DFT results

SnAlF5 (Immm); optB88-vdW (remark: doubtful: it includes the strain energy of another functional's geometry); formation enthalpy: -3.16 eV atom⁻¹